Calculated properties

r2SCAN meta-GGA run on amorphous oxide of In and Zn in the atomic ratio 1:1, O atom (bonded to 3 In and 1 Zn; 3.94 Å from the defect) at interstitial H (charge -1; as a hydroxyl; nearest metals In at 2.5 Å, In at 2.5 Å, In at 2.7 Å, Zn at 2.8 Å and In at 2.9 Å) (remark: such values missed their lab check; a learned potential made the glass; it may ionize in a larger cell; metals trap two of the electrons, and in HSE06 such forms are almost never as stable as charge +1) finished: ¹⁷O quadrupole coupling constant (C_Q) = -1.99 MHz, electric-field-gradient (EFG) asymmetry η = 0.70
LAK on r2SCAN geometries run on amorphous oxide of Ga and Zn in the atomic ratio 5:1, O atom (bonded to 2 Ga and 1 Zn; 3.07 Å from the defect) at interstitial H (charge -1; as a hydroxyl; nearest metals Ga at 2.4 Å, Ga at 2.5 Å, Ga at 2.5 Å, Ga at 2.6 Å and Zn at 2.6 Å) (remark: such values missed their lab check; a learned potential made the glass; metals trap two of the electrons; includes a lasting rearrangement of the glass) finished: ¹⁷O quadrupole coupling constant (C_Q) = 4.66 MHz
HSE06 on r2SCAN geometries run on a-InGaZnO4 at a low density of 4.75 g/cm³, O atom (of a hydroxyl; neighbours Zn at 1.93 Å (which has 4 O), In at 2.06 Å (5 O); H at 0.972 Å; 0.97 Å from the defect) at interstitial H (charge -1; as a hydroxyl; nearest metals In at 2.5 Å, Zn at 2.7 Å, Zn at 2.7 Å, In at 3.6 Å and Ga at 3.6 Å) (remark: such values missed their lab check; a learned potential made the glass; metals trap two of the electrons, and in HSE06 such forms are almost never as stable as charge +1) finished: ¹⁷O quadrupole coupling constant (C_Q) = -6.87 MHz, electric-field-gradient (EFG) asymmetry η = 0.61
r2SCAN meta-GGA run on amorphous In-Ga oxide (In:Ga = 1:2), O atom (bonded to 3 In and 1 Ga at 2.02 to 2.32 Å), defect-free, quenched sample 5 (remark: such values missed their lab check; a learned potential made the glass; the sign means little, as η is near 1) finished: ¹⁷O quadrupole coupling constant (C_Q) = 2.05 MHz, electric-field-gradient (EFG) asymmetry η = 0.97
LAK on r2SCAN geometries run on amorphous oxide of In and Zn in the atomic ratio 2:1, O atom (bonded to 1 In and 3 Zn; 2.71 Å from the defect) at an O vacancy holding two H (charge 0; as two H on metals; the missing O was bonded to 1 In and 2 Zn; nearest metals Zn at 2.0 Å, In at 2.1 Å, Zn at 2.3 Å, In at 3.4 Å and In at 3.4 Å) (remark: such values missed their lab check; a learned potential made the glass) finished: ¹⁷O quadrupole coupling constant (C_Q) = -1.36 MHz
LAK on r2SCAN geometries run on amorphous oxide of In and Zn in the atomic ratio 1:2, O atom (bonded to 2 In and 2 Zn; 2.54 Å from the defect) at an O vacancy (charge +2; the missing O was bonded to 2 In and 2 Zn; nearest metals Zn at 1.9 Å, In at 1.9 Å, Zn at 2.0 Å, In at 2.5 Å and Zn at 3.0 Å) (remark: such values missed their lab check; a learned potential made the glass; the sign means little, as η is near 1) finished: ¹⁷O quadrupole coupling constant (C_Q) = 2.05 MHz
r2SCAN meta-GGA run on amorphous oxide of In and Ga in the atomic ratio 1:5, O atom (bonded to 3 Ga at 1.88 to 1.95 Å), defect-free, quenched sample 4 (remark: such values missed their lab check; a learned potential made the glass) finished: ¹⁷O quadrupole coupling constant (C_Q) = 3.12 MHz, electric-field-gradient (EFG) asymmetry η = 0.69
r2SCAN meta-GGA run on a-In–Ga–Zn–O with cation ratio In:Ga:Zn = 3:2:1, O atom (bonded to 3 In and 1 Zn; 2.88 Å from the defect) at interstitial H (charge +1; as a hydroxyl; nearest metals In at 2.5 Å, In at 2.5 Å, In at 2.6 Å, In at 3.1 Å and Ga at 3.3 Å) (remark: such values missed their lab check; a learned potential made the glass) finished: ¹⁷O quadrupole coupling constant (C_Q) = -1.32 MHz, electric-field-gradient (EFG) asymmetry η = 0.68